Computed values

crystal & system & method & remark & result \\
\hline
bare InP(110) surface & surface In atom (bonded to 2 P, and to F and Cl of the adsorbate; 0.7 Å below the adsorbate-free surface's top heavy atom) beside reacted ClF3 (split into Cl (on In and P), 2 × F (on In) and F (on P)), coverage 0.68 per nm² & r2SCAN ΔSCF on r2SCAN+rVV10 geometries & its lab check passed, but had no case like this; other products may be lower & indium 3d5/2 core-electron binding energy shift (ΔCEBE) from the same level in the substrate 0.69 eV; initial-state In 3d5/2 chemical shift referenced to the substrate signal 0.34 eV; final-state (screening) contribution to the In 3d5/2 binding energy shift from the substrate line 0.35 eV \\
clean In$_2$O$_3$(111) (bixbyite, space group Ia-3) & surface In atom (bonded to 5 O, and to I of the adsorbate; 0.8 Å below the adsorbate-free surface's top heavy atom) beside reacted SiH2I2 (split into H2ISi (on O) and I (on In)), coverage 0.56 per nm² & PBEsol ΔSCF on r2SCAN+rVV10 geometries & its lab check passed, but had no case like this; other products may be lower & indium 3d5/2 core-electron binding energy shift (ΔCEBE) from the same level in the substrate -0.12 eV \\